First-principles data

compound & space group & system & method & remark & result \\
\hline
Li2AuH5 & I4mm & - & PBEsol+D3 & - & enthalpy of formation -0.16 eV/atom \\
SnSi5 & Imm2 & - & HSE06 & - & computed E$_g$ 0.88 eV \\
Ag$_2$FeSiS$_4$ & Fmm2 & - & r2SCAN & - & volume per atom 20.7 Å^3/atom \\
Rh$_2$CuAl$_3$ & P4/mmm & - & PET-OMAD-S (machine-learned potential) & - & volume per atom 13.0 Å^3/atom \\
In$_4$B$_2$As$_3$Sb$_3$ & P3m1 & - & PBEsol & - & lowest optical phonon frequency at Γ (imaginary shown as negative) 20.42 1/cm \\
AgAuInBS4 & I-4 & - & r2SCAN & - & volume per atom 20.0 Å^3/atom \\
MgHgZnSe$_3$ & P3m1 & - & MACE-MPA-0 (machine-learned potential) & - & volume per atom 27.2 Å^3/atom \\
Ti$_4$PdAg & Cmmm & - & MACE-MPA-0 (machine-learned potential) & without LO-TO splitting & ω$_{max}$(Γ) 292 1/cm \\
ordered In$_{0.5}$Al$_{0.25}$Ga$_{0.25}$Te & Cm & - & r2SCAN & - & enthalpy of formation -0.40 eV/atom \\
Au$_4$CaSb$_2$ & R$\bar{3}$m & - & LDA & - & enthalpy of formation -0.32 eV/atom \\
Cu$_3$GaS$_4$ & I$\bar{4}$2m & - & MS-B86bl & - & enthalpy of formation -0.28 eV/atom \\
NiGa & Cmcm & on the lattice of NbGa & HSE06 & - & mean density of states in a window of roughly ±0.2 eV centred on E$_F$ 0.333 states/eV per atom; average band velocity magnitude at E$_F$ 7.549 10⁵ m/s \\
Nb$_2$W$_2$CN$_3$ & Pm & - & PBEsol & - & bulk modulus K 369 GPa \\
LiPd$_2$In & Fm$\bar{3}$m & - & r2SCAN & - & mean density of states in a window of roughly ±0.2 eV centred on E$_F$ 0.401 states/eV per atom; average band velocity magnitude at E$_F$ 7.864 10⁵ m/s \\
In$_2$Ga$_2$Al$_3$Sb$_7$ & R3m & - & HSE06 & - & computed E$_g$ 0.59 eV \\
BeCdGe$_2$P$_4$ & I$\bar{4}$ & - & PBEsol & - & enthalpy of formation -0.15 eV/atom \\